crystal  symmetry  method  result
HfRu2Ge  P4/mmm  PBEsol  Voigt–Reuss–Hill shear modulus 98.89 GPa; Hill-averaged Young's modulus 259.8 GPa; elastic modulus C11 337.3 GPa; elastic modulus C12 178.1 GPa; elastic modulus C13 177.3 GPa; elastic modulus C33 348.3 GPa
KLiMgS2  I-4m2  MACE-MPA-0+D3(BJ) (machine-learned potential)  Voigt–Reuss–Hill shear modulus 14.83 GPa; Hill-averaged Young's modulus 37.83 GPa; elastic modulus C11 70.39 GPa; elastic modulus C12 6.93 GPa; elastic modulus C13 12.33 GPa; elastic modulus C33 50.21 GPa
SrCaRu4P4  Cmmm  PET-OMAD-S (machine-learned potential)  Voigt–Reuss–Hill shear modulus 64.48 GPa; Hill-averaged Young's modulus 152.8 GPa; largest normal-mode wavenumber at the simulation cell's Brillouin-zone center 411.8 1/cm; energy relative to the composition-weighted average of SrRu2P2 and CaRu2P2 in their I4/mmm forms 15.80 meV per atom; ν_H 0.185; v_L (polycrystal) 5.058 km s⁻¹
HfTi2Fe2OsAl6  Cm  PBEsol  Voigt–Reuss–Hill shear modulus 60.10 GPa; Hill-averaged Young's modulus 160.8 GPa; largest normal-mode wavenumber at the simulation cell's Brillouin-zone center 426.6 1/cm; energy relative to the composition-weighted average of HfTi2Os3Al6 and HfTi2Fe3Al6 in their Imm2 forms -4.054 meV per atom; ν_H 0.337; v_L (polycrystal) 5.791 km s⁻¹
AlScGe2O7  C2  SevenNet-l3i5 (machine-learned potential)  Voigt–Reuss–Hill shear modulus 51.78 GPa; Hill-averaged Young's modulus 139.0 GPa; ν_H 0.342; v_L (polycrystal) 7.119 km s⁻¹; v_t (polycrystal) 3.489 km s⁻¹; Debye temperature Θ_D from the average sound velocity 514.1 K
Cd3ZnSTe3  Amm2  PET-OMat-S (machine-learned potential)  Voigt–Reuss–Hill shear modulus 13.95 GPa; Hill-averaged Young's modulus 37.29 GPa; ν_H 0.336; v_L (polycrystal) 3.264 km s⁻¹; v_t (polycrystal) 1.621 km s⁻¹; Debye temperature Θ_D from the average sound velocity 170.7 K
Hg4STe3  Pmm2  PBEsol  Voigt–Reuss–Hill shear modulus 13.74 GPa; Hill-averaged Young's modulus 37.41 GPa; ν_H 0.361; v_L (polycrystal) 2.829 km s⁻¹; v_t (polycrystal) 1.320 km s⁻¹; Debye temperature Θ_D from the average sound velocity 139.3 K
MgNbVO2F8  Cm  SevenNet-l3i5+D3(BJ) (machine-learned potential)  Voigt–Reuss–Hill shear modulus 10.35 GPa; Hill-averaged Young's modulus 27.29 GPa; largest normal-mode wavenumber at the simulation cell's Brillouin-zone center 1065 1/cm; energy relative to the composition-weighted average of MgV2O2F8 and MgNb2O2F8 in their C2/m forms 1.398 meV per atom; ν_H 0.318
Sc8Si5C  I-4  PET-OMat-S (machine-learned potential)  Voigt–Reuss–Hill shear modulus 36.93 GPa; Hill-averaged Young's modulus 96.22 GPa; largest normal-mode wavenumber at the simulation cell's Brillouin-zone center 410.2 1/cm; ν_H 0.303; v_L (polycrystal) 6.331 km s⁻¹; v_t (polycrystal) 3.368 km s⁻¹
SrP4  P2_1/c  PBEsol  Voigt–Reuss–Hill shear modulus 17.42 GPa; Hill-averaged Young's modulus 46.35 GPa; ν_H 0.330; v_L (polycrystal) 4.923 km s⁻¹; v_t (polycrystal) 2.479 km s⁻¹; Debye temperature Θ_D from the average sound velocity 283.9 K
GaAlAsBi  Pmc2_1  PBEsol  Voigt–Reuss–Hill shear modulus 27.43 GPa; Hill-averaged Young's modulus 70.24 GPa; ν_H 0.280; v_L (polycrystal) 3.919 km s⁻¹; v_t (polycrystal) 2.165 km s⁻¹; Debye temperature Θ_D from the average sound velocity 239.4 K
Sr4ZnS5  I4/mmm  SevenNet-l3i5+D3(BJ) (machine-learned potential)  Voigt–Reuss–Hill shear modulus 29.28 GPa; Hill-averaged Young's modulus 74.42 GPa; elastic modulus C11 90.30 GPa; elastic modulus C12 44.13 GPa; elastic modulus C13 25.80 GPa; elastic modulus C33 115.2 GPa